First-principles data

DFT (r2SCAN) run on SnNi4Sc (space group F-43m), (111) face, Sn-terminated, with Ni beneath finished: vacuum work function = 4.55 eV
DFT (r2SCAN) run on CrB-type GaLa, (010) face, La-terminated, with Ga beneath finished: vacuum work function = 2.50 eV
DFT (r2SCAN) run on SnCu2O3 (space group Imm2), (051) face, terminated by O (out of SnO), with Cu beneath finished: vacuum work function = 5.40 eV
DFT (r2SCAN) run on Ru2Mg3 (space group P4_132), (111) face, terminated by 3 Mg, with 3 Mg and 3 Ru beneath finished: vacuum work function = 3.93 eV
DFT (r2SCAN) run on Tl3Dy5 (space group P6_3/mcm), (0001) face, terminated by a half-occupied layer of Dy, with Dy3Tl3 beneath finished: vacuum work function = 3.07 eV
DFT (r2SCAN) run on Hf3C2N (space group Immm), (011) surface, ending in N over Hf finished: vacuum work function = 4.69 eV
DFT (r2SCAN) run on FeNb4Si (space group P4/mcc), (001) face, FeSi-terminated, with 4 Nb beneath finished: vacuum work function = 4.33 eV
DFT (r2SCAN) run on Ti3CrS6 (space group R-3), (0001) face, Cr-terminated, with 3 S beneath finished: vacuum work function = 2.98 eV
r2SCAN+rVV10 run on NiPtF2 (space group R-3m), (01-111) surface, ending in F over Ni finished: vacuum work function = 5.15 eV
DFT (r2SCAN) run on Al4CuPdY2 (space group Amm2), (100) face, terminated by a half-occupied layer of Al, with YCu beneath finished: vacuum work function = 3.63 eV
DFT (r2SCAN) run on ZnPd5Se (space group P4/mmm), (001) face, terminated by a half-occupied layer of Se, with 2 Pd beneath finished: vacuum work function = 5.26 eV
DFT (r2SCAN) run on SrCaO4 (space group C2), (10-2) face, O-terminated, with O and SrCa beneath finished: vacuum work function = 5.05 eV
DFT (r2SCAN) run on GaCo4Y4 (space group C2/m), (001) face, YCo-terminated, with Y beneath finished: vacuum work function = 3.18 eV
DFT (r2SCAN) run on α-Sn2Pd, (001) face, terminated by a half-occupied layer of Pd, with 2 Sn beneath finished: vacuum work function = 4.18 eV
DFT (r2SCAN) run on CoZr6As2 (space group P-62m), (11-20) face, Zr-terminated, with 2 Zr beneath finished: vacuum work function = 3.80 eV
DFT (r2SCAN) run on Nb21S8 (space group I4/m), (110) face, S-terminated, with Nb and NbS beneath finished: vacuum work function = 4.07 eV